Computed values

Within PBE+D3, an ultrathin sheet of h-gallium telluride (2 layers) is found to have an ionization energy of 4.88 eV. In experiments on GaTe (C2/m), the ionisation energy is 4.95 eV.
Within PBE, AlSc₂GaN₄ [Pm] is found to have a hole effective mass m_h* harmonically averaged over directions of 1.708 m_0.
Within PBE, the (001) surface of chlorargyrite (silver chloride) (11.2 Å film) (remark: doubtful) is found to have an average nearest-neighbour interatomic distance of 2.767 Å and a separation of the closest pair of atoms of 2.742 Å.
Within optB88-vdW, substitutional Br on the S site (Br_S) (next to 2 Mo and 1 Sn) in MoSnS₄ [Pmmn] (1 in 16) (remark: doubtful: it includes the strain energy of another functional's geometry) is found to have a substitutional energy of -0.38 eV.
Nb4Se7Te [P3m1] was studied in LDA (remark: doubtful), where its density of states N(E) averaged over approximately E_F ± 0.4 eV equals 0.737 states/eV per atom.
Within r2SCAN, the (112̄0) surface of ordered Ga₀.₆Al₀.₄P [R3m] (5.8 Å film) (remark: doubtful: it includes the strain energy of another functional's geometry) is found to have a surface energy γ of 1.03 J/m².
The (110) surface of W₃V₂ [C2/m] (4.1 Å film) was studied in PBEsol, where its average nearest-neighbour interatomic distance equals 2.385 Å, its geometric slab thickness excluding atomic radii equals 2.878 Å and its separation of the closest pair of atoms equals 2.327 Å.
Within PET-OMat-S (machine-learned potential), NiCo₃B₂ [Fmm2] is found to have an E_f of -0.25 eV/atom.